We ran r2SCAN on the (01-12) surface of Sc4RhPt2Zn (R-3m) (ending in half a plane of Pt over 2 Sc) and found that its WF is 3.50 eV.
When a Pd2NdO4(001) slab (I4_1/a) (half a plane of Pd termination above 2 O) is calculated with r2SCAN, the WF is 4.77 eV.
When a Ni2ZrSi2(001) slab (I4/mmm) (Si termination above 2 Ni) is calculated with r2SCAN, the WF is 4.48 eV.
When a GaPd(111) slab (P2_13) (half a plane of Ga termination above 3 Pd) is calculated with r2SCAN, the WF is 4.65 eV.
We ran r2SCAN on a Ti3La6O5Se9(201) slab (C2/m) (half a plane of Se termination above Ti) and found that its WF is 3.97 eV.
We ran r2SCAN on a CsCl-type RhYb(100) slab (half a plane of Yb termination above Rh) and found that its WF is 2.58 eV.
We ran r2SCAN on the (10-11) surface of FeNb3S6 (P6322) (ending in S over Nb, S, S, Nb, S and Fe) and found that its WF is 4.51 eV.
We ran r2SCAN on an Ag4ScY3(100) slab (P4/mmm) (4 Ag termination above Y3Sc) and found that its WF is 4.10 eV.
When an antiperovskite SnYb3O(111) slab (Yb3Sn termination above O) is calculated with r2SCAN, the WF is 3.40 eV.
When the (101) surface of YRu4B4 (I41/acd) (ending in Ru over B) is calculated with r2SCAN, the WF is 4.26 eV.
We ran r2SCAN on a CrLaGe3(10-11) slab (P6_3/mmc) (Ge termination above La) and found that its WF is 3.45 eV.
When an orthorhombic NiTiSi(100) slab (Ti termination above Ti) is calculated with r2SCAN, the WF is 3.55 eV.
We ran r2SCAN on the (100) surface of Zr2TiZn3 (P4/mmm) (ending in 3 Zn over Zr2Ti) and found that its WF is 4.25 eV.
When an Ir3MnLa2(01-12) slab (R-3m) (La termination above 2 Ir) is calculated with r2SCAN, the WF is 2.38 eV.
When a Zn3Au2Rh(100) slab (P4/mmm) (half a plane of Zn termination above RhAu2) is calculated with r2SCAN, the WF is 4.41 eV.
We ran r2SCAN on a Ni2Si3(10-10) slab (P6_3/mmc) (half a plane of Si termination above NiSi) and found that its WF is 4.89 eV.
When a Ti6N(0001) slab (P-31m) (3 Ti termination above N) is calculated with r2SCAN, the WF is 4.57 eV.
We ran r2SCAN on an In2AuPd(0001) slab (P-3m1) (Au termination above In) and found that its WF is 4.67 eV.
We ran r2SCAN on a NiBaSi2(011) slab (Pmmn) (Ba termination above Si) and found that its WF is 2.59 eV.
When a SnIn3Pd4Ba2(101) slab (P-4m2) (Ba termination above Ba and PdSn) is calculated with r2SCAN, the WF is 1.93 eV.
When an Al3Rh4Hf(11-20) slab (R-3m) (Al3Rh4Hf termination above Al3Rh4Hf) is calculated with r2SCAN, the WF is 4.71 eV.
We ran r2SCAN on a Pd5La(0001) slab (P6/mmm) (3 Pd termination above LaPd2) and found that its WF is 5.02 eV.
When the (110) surface of MnAu (P4/mmm) (ending in MnAu over MnAu) is calculated with r2SCAN, the WF is 4.60 eV.
When a SnAu2Gd2(100) slab (P4/mbm) (half a plane of Sn termination above Au) is calculated with r2SCAN, the WF is 4.18 eV.